compound; space group; system; method; remark; result
H-transfer step from adsorbed SiH2Cl2 to the Mo(111) surface, SiH2Cl2* → SiHCl2* + H*; -; -; rev-vdW-DF2; it probably has a faster way to split; "r(Si···H) of the scissile bond in the transition structure 2.20 angstrom; magnitude of the TS imaginary frequency with the slab atoms held fixed 354 cm⁻¹; transition-state net Bader charge of the adsorbate -0.89 e; ΔZPE‡ (forward) -0.04 eV"
HfZrO4 (HZO); Pc; Mg incorporated on the Hf sublattice (Mg_Hf), overall spin moment 1 μB when the defect charge is -1, 0 μB when it is -2; r²SCAN; "one charge is never the lowest (negative U); such energies were too low in their lab check"; Eem^vert (e⁻ capture, initial q = -1) 2.89 eV
bixbyite indium oxide; Ia-3; S incorporated on the O sublattice (S_O), overall spin moment 0 μB when the defect charge is +6, 1 μB when it is +5; HISS; "it has rearranged away from the named sites; the same atoms are lower as another defect; one charge is never the lowest (negative U); an unsure charge correction; one vibration describes it poorly; from an extrapolated curve; such values missed their lab check"; Huang–Rhys factor on the q = +5 potential energy surface, starting from the q = +6 structure 89
gas-phase dissociation ZrCl(OEt) → ZrCl + OEt; -; -; B2GP-PLYP-D3(BJ)//ωB97X-D3(BJ); "not checked against measurements; a ground state's spin is unsure; a structure keeps a stray imaginary mode"; BDE at 0 K 5.40 eV
gaseous Ru(NH2); -; name: amidoruthenium; ωB97X-D3(BJ); -; zero-point vibrational energy 0.633 eV
w-AlN:B with B at 8.33% of cation sites; -; (0001)-oriented film at -1% biaxial strain, single Al44B4N48 special quasirandom structure; r²SCAN; the same calculation in r2SCAN+rVV10 missed its lab check; "high-frequency dielectric constant perpendicular to the c axis 4.22; electronic contribution-only relative permittivity ε∞,33, 3 ∥ c 4.44"
gas-phase reaction ZrF4(NCMe) → ZrF4 + MeCN; -; NCMe: acetonitrile; a collision-limit estimate on ωB97M-V//PBE0-D3(BJ); not checked against measurements; "maximum possible log10 k∞ at 200 °C, k∞ in s⁻¹ 8.8; maximum possible log10 k∞ at 300 °C, k∞ in s⁻¹ 10.2; maximum possible log10 k∞ at 400 °C, k∞ in s⁻¹ 11.2"
4H-silicon carbide; -; C–P defect pair (C_Si–P_Si), 4H polytype, charge +1, C1 symmetry, local vibrational mode: the 2nd highest of 7, mostly of atoms other than the defect's C and P, in a phonon gap; PBEsol at r2SCAN's lattice; its lab check passed, but had no case like this; harmonic wavenumber ν̃ 707 cm⁻¹
gaseous thionyl chloride (SOCl2); -; S atom (bonded to O and 2 Cl), in the isolated-molecule limit; r2SCAN ΔSCF on r2SCAN+rVV10 geometries; -; "EB(S 2p3/2) (E_vac = 0, calibrated to one experimental line) 174.39 eV; ΔEB(S 2p3/2) relative to S bound to 2 H in H2S(g) 4.19 eV; S 2p3/2 initial-state shift vs. S bound to 2 H in H2S(g) 4.90 eV; screening contribution to the S 2p3/2 binding energy shift with respect to S bound to 2 H atoms in gaseous H2S -0.71 eV"
gaseous GaH2I; -; -; PBE0-D3(BJ); -; "Ga-H bond distance, center to ligand 1.543 angstrom; Ga-I bond distance, center to ligand 2.487 angstrom; IAO atomic charge at the Ga centre 0.45 e; net atomic charge of the central gallium atom by Bader partitioning 1.16 e"
w-GaN:Sc with Sc at 25% of cation sites; -; (0001) monodomain film, in-plane biaxial strain -1%, a single quasi-random Ga36Sc12N48 configuration; PBEsol; not checked against measurements; "stiffness tensor element c11 296 GPa; stiffness tensor element c12 145 GPa; stiffness tensor element c13 120 GPa; stiffness tensor element c33 278 GPa; stiffness tensor element c44 72 GPa"
amorphous InGaZnO4; -; "Zn atom (bonded to 5 O; to 4 O without the defect; 3.49 Å from the defect) at interstitial H (charge +1; as a hydroxyl; nearest metals Zn at 2.5 Å, Zn at 2.5 Å, In at 2.6 Å, Zn at 2.7 Å and Ga at 3.1 Å)"; r²SCAN; "not checked against measurements; a learned potential made the glass; includes a lasting rearrangement of the glass; without the cell's charged background, about 0.2 eV higher per unit of positive charge; with the core hole its sign may differ"; "Zn 1s XPS binding energy shift (initial-state approximation) referenced to the mean of all Zn sites in the defect-free film -0.27 eV; defect-induced initial-state shift in the Zn 1s binding energy of the same atom 0.11 eV"
[Ag(H2O)5]⁺(aq) + C2H2N3⁻(aq) ⇌ [Ag(C2H2N3)(H2O)](aq) + 4 H2O; -; ligand, in any protonation state: 1,2,4-triazole; ωB97M-V/SMD//B3LYP-D4 with no outer waters; "this method missed its lab check; the method's mean absolute error on like measurements is 8.1 log units; a structure keeps a stray imaginary mode"; "log K for binding at 25 °C 11.0; standard reaction Gibbs energy at 25 °C -62.6 kJ/mol"
Al(dmap) adsorbed on Al-terminated θ-CuAl2(001); -; dmap: 1-dimethylamino-2-propoxide; RPBE//rev-vdW-DF2; the same calculation in rev-vdW-DF2 missed its lab check; formation energy with Al(s), CH4(g), H2O(g), NH3(g) and H2(g) as reference species 4.56 eV
gas-phase reaction AsI3 → AsI2 + I; -; -; a collision-limit estimate on ωB97M(2)//PBE0-D3(BJ); not checked against measurements; "maximum possible log10 k∞ at 200 °C, k∞ in s⁻¹ -3.0; maximum possible log10 k∞ at 300 °C, k∞ in s⁻¹ 0.5; maximum possible log10 k∞ at 400 °C, k∞ in s⁻¹ 2.9"
clean C54-TiSi2(001); -; N atom (bonded to 2 C, and to Si and Ti of the surface) of intact adsorbed pyridine, at a coverage of 0.64/nm²; PBEsol ΔSCF on r2SCAN+rVV10 geometries; "its lab check passed, but had no case like this; the thin slab distorts; the surface is metastable, as it has a lower form"; EB(N 1s) (EF = 0, calibrated to one experimental line) 398.94 eV
NaCl-type Al0.83Sc0.17N with Ga substituting 16.7% of the cations; -; fully relaxed, single Al32Sc8Ga8N48 SQS; r2SCAN+rVV10; this method missed its lab check; ΔE relative to wurtzite 301.7 meV per formula unit
first TS in the Ge-Si bond-breaking reaction of OH⁻(aq) with the SiGe model cluster GeH(OH)2-SiH3; -; "3 further explicit waters, etchant at 1 mol/L, associative path; at this point: Ge-O forms and H transfer"; ωB97M-V/SMD//B3LYP-D4; -; "Ge–Si(leaving group) Wiberg bond index 0.94; partial charge on the central Ge from IAO population analysis 1.00 e; IAO partial charge of the leaving silicon atom 0.41 e; Wiberg bond index of the forming Ge–O bond 0.06"
gaseous SnF4(thf); -; name: tetrafluoro(tetrahydrofuran)tin; binary-encounter-Bethe (BEB) theory on Hartree-Fock orbitals with an ωB97M-V threshold; not checked against measurements; "total ionisation cross section σ_ion for 100 eV electrons 16.3 Å²; total ionisation cross section σ_ion for 200 eV electrons 14.2 Å²; total ionisation cross section σ_ion for 500 eV electrons 9.02 Å²; total ionisation cross section σ_ion for 1000 eV electrons 5.64 Å²"
an interstitial N2 molecule in amorphous In-Ga-Zn oxide (In:Ga:Zn = 4:1:1); -; at a site beside a void where it rests at charge 0 as an N2 molecule, with N bonded to no metal, and N bonded to no metal, Fermi level at the conduction band minimum, against N2 gas; DD-PBE0; "a learned potential made the glass; not checked against measurements; without dispersion; one site in one model"; E_f (q = 0) 1.44 eV
V_O in a-In-Ga-Zn-O (In:Ga:Zn = 3:1:2); -; structure 7, 168 atoms per cell; r2SCAN + transition-state theory; "a learned potential made the glass; not checked against measurements"; "activation energy of the defect's diffusivity at charge +2, 100 to 400 °C 1.47 eV; log10 D0 (cm²/s), q = +2, 100–400 °C -2.4"
Al2O3 on the cation-terminated In0.5Ga0.5As(001) surface; -; "O atom (bonded to 3 Al at 1.78 to 1.91 Å; 2.8 Å from the defect's centre; 4.1 Å into the amorphous Al2O3 from the interface) at an O vacancy (charge +2; 5.8 Å into the amorphous Al2O3 from the interface) in a stack"; r2SCAN ΔSCF on HSE06 geometries; "atoms' shifts narrowly missed their lab check; one small model of the interface; the alloy is an ordered stand-in; atoms move off their sites"; O 1s core-electron binding energy shift (ΔCEBE), zeroed at the interior average of the amorphous Al2O3 film without the defect -0.08 eV
SiCl3I adsorbed on Si-terminated hexagonal MoSi2(10-11); -; -; detailed balance with unit sticking on optB88-vdW//rev-vdW-DF2; the same calculation in rev-vdW-DF2 missed its lab check on binding energies; "base-10 logarithm of the desorption rate constant in s⁻¹ at 200 °C 10.4; base-10 logarithm of the desorption rate constant in s⁻¹ at 300 °C 11.4; base-10 logarithm of the desorption rate constant in s⁻¹ at 400 °C 12.1"
monoclinic P21/c HfO2 doped with 6.25% Si on the cation sites; -; epitaxially strained to the (001) plane of the polar phase at -1% biaxial strain, in its own lowest-energy orientation, single Hf30Si2O64 SQS; LDA; "not checked against measurements; the monoclinic phase is strongly distorted"; "shortest pseudocubic lattice parameter 4.899 angstrom; bpc (apc ≤ bpc ≤ cpc) 5.155 angstrom; max(apc, bpc, cpc) 5.312 angstrom"